Calculated properties

- BaMoSbO₆ (P312, #149), (112̄0) surface, 10.8 Å slab: DFT (r2SCAN) EA 4.42 eV